DFT results

We ran r²SCAN+SOC on the (110) InCu₂Mg surface in Fm3̄m (4.4 Å film) (remark: doubtful) and found that its near-Fermi-level density of states (DOS, window half-width ≈ 0.2 eV) is 0.283 states/eV per atom.
We ran PET-OMat-S (machine-learned potential) on Zr substituting for Y in Y2Rh3PdGa4 in C222 (1 in 6) and found that its substitution energy is 1.2 eV.
We ran SevenNet-0 (machine-learned potential) on the neutral Sn_Pt defect (next to 1 Nb, 3 Sc and 4 Sn) in Sn₂Pt₂NbSc in Pmn2₁ (24-atom cell, from the pure elements) and found that its E_form is 2.8 eV.
We ran DFT-LDA on Mo₄W₃Nb₄ in C2/m and found that its near-Fermi-level density of states (DOS, window half-width ≈ 0.4 eV) is 0.545 states/eV per atom.
When a vanadium substitutional on W (site 3 of 3) in W₃Ti₅C₄ in R3m (1 in 12) is calculated with GGA-PBEsol, the substitution energy is -0.4 eV.
When Sn substituting for Ga in Mg2Rh5GaB2 in P4/mbm (1 in 4) is calculated with HSE, the near-Fermi-level density of states (DOS, window half-width ≈ 0.4 eV) is 0.204 states/eV per atom.
We ran GW (G0W0 from HSE06) on Rh₂CdO₄ in I4₁/amd and found that its theoretical largest E_g near the Fermi energy is 2.671 eV and its theoretical energy of the lowest unoccupied state relative to the highest occupied state is 2.671 eV.
When KAuCl4 in P21/c is calculated with HSE, the theoretical band gap E_g is 2.9 eV.
When Zr₈Si in I4/mmm is calculated with optB88-vdW, the near-Fermi-level density of states (DOS, window half-width ≈ 0.4 eV) is 1.151 states/eV per atom.
We ran HSE on the Hf_Zr defect in Ta₂ZrSi₂ in P4/mbm (1 in 6) and found that its near-Fermi-level density of states (DOS, window half-width ≈ 0.4 eV) is 0.218 states/eV per atom.
When the Ge_Ga defect (site 2 of 2) in Ga₄BaO₇ in Pmn2₁ (1 in 16) is calculated with mBEEF, the theoretical largest E_g near the Fermi energy is 3.376 eV and the theoretical energy of the lowest unoccupied state relative to the highest occupied state is 0.000 eV.
We ran HSE on the (110) RhNaRb₂F₆ surface in Fm3̄m (12.0 Å film) and found that its surface energy σ is 0.4 J/m².
When ZnRh₄Hf₂Sc in R3̄m is calculated with MACE-MPA-0 (machine-learned potential), the formation energy is -0.9 eV/atom.
When the (010) surface of PbSn5Se6 in C2/m (12.7 Å film) is calculated with HSEsol+SOC, the theoretical minimum vertical band gap is 0.919 eV.
We ran HISS on the (11-20) surface of Ba2BiI in R-3m (12.6 Å film) (remark: doubtful: it includes the strain energy of another functional's geometry) and found that its surface energy σ is 0.5 J/m².
When AgRuY₂C in P4/mmm is calculated with optB88-vdW, the near-Fermi-level density of states (DOS, window half-width ≈ 0.4 eV) is 0.458 states/eV per atom.
We ran PBEsol+DMFT on WNb₂B₆ in R3̄m and found that its largest local d moment surviving at long times in the paramagnet is 0.094 Bohr magnetons, its highest instantaneous on-site magnetic moment of the d electrons is 1.678 Bohr magnetons and its m*/m_band is 1.038.
When the (101̄0) ZnMn₂C surface in P6₃/mmc (9.7 Å film) is calculated with GGA-PBEsol, the E_vac − E_F is 4.0 eV.
When the (100) RuThSi₃ surface in I4mm (8.4 Å film) is calculated with HSE, the theoretical band gap E_g is 0.0 eV.
We ran PBEsol+DMFT on the Au_Si defect in Heusler Co₂MnSi in Fm3̄m (1 in 8) and found that its largest local d moment surviving at long times in the paramagnet is 3.391 Bohr magnetons and its highest instantaneous on-site magnetic moment of the d electrons is 3.575 Bohr magnetons.
We ran r²SCAN on Ag2In2SeTe3 in C2 and found that its formation energy is -0.4 eV/atom.
We ran HSE on the (010) Bi₂ZnO₄ surface in C2/m (5.1 Å film) and found that its theoretical minimum vertical band gap is 2.952 eV.
When the Y_La defect in Ni₉La₂Si in Cmmm (1 in 6) is calculated with PET-OMat-S (machine-learned potential), the substitution energy is -0.3 eV.
When Ta₂ScYO₈ in P2 is calculated with r²SCAN, the V/N is 12 A^3/atom.